DFT results

interstitial oxygen just below the scandium-terminated (010) surface of ScSi, axes c < a < b, the most weakly bound atom of an adsorbed layer of 10.3 O atoms/nm² (6 per cell), with the others left on the surface, most stable site 2.15 to 4.3 Å deep | BEEF-vdW on rescaled rev-vdW-DF2 geometries (remark: the same calculation in rev-vdW-DF2 missed its lab check on pure metals; a whole plane shifted sideways, so it may depend on the slab's size; reference state: metastable, as a structure with a displaced host atom lies lower) | energy relative to O on the surface: 0.79 eV
interstitial oxygen just below the iridium (111) surface, O coverage 15.5 atoms/nm² (9 per cell), most weakly bound atom at its most stable site 2.15–4.3 Å below the surface, the rest staying adsorbed | RPBE on rescaled rev-vdW-DF2 geometries (remark: the same calculation in rev-vdW-DF2 missed its lab check on pure metals; reference state: metastable, as a structure with a displaced host atom lies lower) | energy relative to O on the surface: 1.99 eV